Calculated properties

Task: estimate the r2SCAN meta-GGA result for a CaAg/GaAs(100) stack.
Answer: interface energy -1.36 J/m²

Task: estimate the r2SCAN meta-GGA result for a LaSi$_{2}$/GaSb(110) stack.
Answer: interface energy -0.02 J/m²